Simulation summary

At the DFT-r2SCAN level, CdHgZn6Te8 in P3m1 (remark: doubtful) shows a mean lattice thermal conductivity at 300 K of 2.628 W/(m K), a lattice thermal conductivity across the c axis at 300 K of 3.272 W/(m K), a lattice thermal conductivity along the c axis at 300 K of 1.339 W/(m K) and a mean lattice thermal conductivity at 300 K with a single isotope of each element of 2.704 W/(m K).

At the DFT-r2SCAN level, ScGaN2 in R-3m (+2% strain applied along the [0001] axis) shows a mean lattice thermal conductivity at 300 K of 9.565 W/(m K), a lattice thermal conductivity across the c axis at 300 K of 10.30 W/(m K), a lattice thermal conductivity along the c axis at 300 K of 8.099 W/(m K) and a mean lattice thermal conductivity at 300 K with a single isotope of each element of 9.606 W/(m K).

According to DFT-PBEsol, CuPt-ordered Ga2SbAs in R3m (1 + 1 superlattice) has a mean lattice thermal conductivity at 300 K of 19.93 W/(m K), a lattice thermal conductivity across the c axis at 300 K of 20.92 W/(m K), a lattice thermal conductivity along the c axis at 300 K of 17.95 W/(m K) and a mean lattice thermal conductivity at 300 K with a single isotope of each element of 20.32 W/(m K).

According to PET-MAD-S 1.6 (machine-learned potential), zinc-blende cadmium(II) telluride has a mean lattice thermal conductivity at 300 K of 5.810 W/(m K) and a mean lattice thermal conductivity at 300 K with a single isotope of each element of 5.933 W/(m K). As measured, it has a thermal conductivity of 0.06 W/(cm K) (zincblende).